First-principles data

Calculations on a Ga atom (bonded to 4 O; 2.65 Å from the defect) at interstitial H (charge +1; as a hydroxyl; nearest metals Zn at 2.5 Å, Ga at 2.5 Å, Zn at 2.5 Å, Ga at 2.7 Å and Zn at 3.0 Å) in low-density amorphous InGaZnO4 (5.53 g/cm³) with HSE06 on r2SCAN geometries (remark: such values missed their lab check; a learned potential made the glass; the sign means little, as η is near 1) yield a quadrupole coupling C_Q of ⁷¹Ga of 22.2 MHz.